Calculated properties

Calculations on trigonal TiSi3C4 (P3m1) (at 7.5 GPa) with PET-OMAD-S (machine-learned potential) yield a volume of 10.6 Å³ per atom. Calculations on La6MnZnN2 (I4/mmm) with HSE06 (remark: doubtful) yield a volume of 25.6 Å³ per atom.